DFT results

Cd3Se2Te in Cmc21, (110) surface, 13.0 Å film / r2SCAN / electron affinity (EA) 4.21 eV
MoW2S3Se3, S-site Br (site 2 of 3) in a sheet, 1 in 9 / r2SCAN / electron affinity (EA) 4.02 eV
Mo4TeSeS6, two-dimensional structure / PBEsol (remark: doubtful) / electron affinity (EA) 3.77 eV
metacinnabar (HgS), (110)-oriented surface, 16.7 Å film / vdW-DF-cx / electron affinity (EA) 5.34 eV
vacancy-ordered double perovskite PtCs2Br6(110), 15.0 Å film / BLYP / electron affinity (EA) 4.80 eV
ordered Cd0.5Zn0.5Te(11-20) in P3m1, No. 156, 6.6 Å film / PBEsol / electron affinity (EA) 3.55 eV
clinoenstatite-type MgGeO3(001), 5.1 Å film / PBE (remark: doubtful: the cells may differ in a second way, such as a distortion that only some of them made, so their differences needn't come from the stated change) / electron affinity (EA) 3.68 eV
GaLuO3(001) in C2/m, No. 12, 17.9 Å film / PBE+D3(BJ) / electron affinity (EA) 4.70 eV
orthorhombic CaF2(010), 3.6 Å film / PBE / electron affinity (EA) 1.72 eV
AlSb in F-43m, (110) surface, 8.8 Å film / PBE / electron affinity (EA) 4.08 eV; vs expt.: electron affinity 3.65 eV (single crystal, (110) face, photoelectric threshold minus gap)
AlGa2P3(100) in Imm2, No. 44, 3.9 Å film / SCAN / electron affinity (EA) 3.75 eV
Bi2Sb2S3Te3 in Cm, No. 8, two-dimensional structure, 2 layers / r²SCAN+D3(BJ) (remark: doubtful) / electron affinity (EA) 5.31 eV